SrPdZnGe2 [I-4m2]; DFT-r2SCAN; mean Bader charge (Sr) 1.38 e; mean Bader charge (Pd) -0.63 e; mean Bader charge (Zn) 0.20 e; mean Bader charge (Ge) -0.48 e
Ba6BiP2I3 [C2/m]; r²SCAN+rVV10; energy above hull 13 meV/atom; cohesive energy 3.93 eV/atom; density 4.86 g/cm³; formation energy with spin-orbit coupling -1.646 eV/atom
monoclinic YAg2ScSe4 (yttrium silver scandium selenide) [P2/m]; r²SCAN shifted to the HSE06 gap; refractive index at long wavelengths 2.78; electronic permittivity 7.74; refractive index at 589 nm 3.08; birefringence at long wavelengths 0.113; birefringence at 589 nm 0.201; onset of direct absorption at 1 per μm 2.66 eV
rhombohedral Rb4Pu3SnTe8 (rubidium plutonium tin telluride) [R-3m]; r²SCAN+rVV10; band centre from the Fermi level (filled shells, Sn 5s) -5.26 eV; electrons per atom (filled shells, Sn 5p) 1.8; electrons per atom (filled shells, Te 5s) 1.7; band centre from the Fermi level (filled shells, Te 5s) -10.27 eV; electrons per atom (filled shells, Te 5p) 4.6; band centre from the Fermi level (filled shells, Te 5p) -1.84 eV
Hf5In [Cmmm]; DFT-r2SCAN; elastic constant (C44) 72.7 GPa; elastic constant (C55) 94.6 GPa; elastic constant (C66) 65.5 GPa
MgHf2Zr3N6 [C2/m]; DFT-r2SCAN (remark: metallic, and in good metals electrons carry most of the heat); bulk over shear modulus 1.47; longitudinal sound speed 7.37 km/s; transverse sound speed 4.40 km/s; mean sound speed 4.87 km/s; Debye temperature 640 K; minimum lattice thermal conductivity 1.8 W/(m K)
cubic perovskite lanthanum chromite; r²SCAN+U shifted to the HSE06 gap; onset of direct absorption at 10 per μm 4.79 eV; direct absorption at 589 nm 0.00 per μm; efficiency of an ideal solar cell 0.5 μm thick by direct absorption 0.0 %
La6As2TeSe3 [C2/m]; r²SCAN+rVV10; unscreened plasma energy of free electrons 3.57 eV; least unscreened plasma energy over polarisations 3.21 eV; lowest plasmon 1.62 eV; width of clear window above plasmon 0.00 eV; sunlight absorbed by an opaque piece 56 %; daylight through a 10 nm film 72 %
hexagonal Ni-Rh-Ir compound Ni6RhIr [P-6m2]; DFT-r2SCAN; resistivity times mean free path along worst axis 7.91 ×10⁻¹⁶ Ω m²; spin polarisation of current 32 %
orthorhombic Y-Cu-Zn compound Y3Cu9Zn2 [Immm]; DFT-r2SCAN; states at the Fermi level per eV per atom of its element (Y 4d) 1.04; states at the Fermi level per eV per atom of its element (Cu 3d) 0.089; states at the Fermi level per eV per atom of its element (Zn 3d) 0.010
orthorhombic Ba-In-Sn compound Ba3In4Sn4 [Immm]; DFT-r2SCAN; interband ε2 (3 eV) 15; interband ε2 (5 eV) 4.3
monoclinic strontium hexahydroxocuprate(II) (Sr2Cu(OH)6) [P21/c]; r²SCAN+U; electrons per atom (filled shells, Cu 3d) 9.2; band centre from the valence band top (filled shells, Cu 3d) -3.11 eV; electrons per atom (filled shells, O 2p) 5.2; band centre from the valence band top (filled shells, O 2p) -2.80 eV; electrons per atom (filled shells, H 1s) 0.3; band centre from the valence band top (filled shells, H 1s) -5.67 eV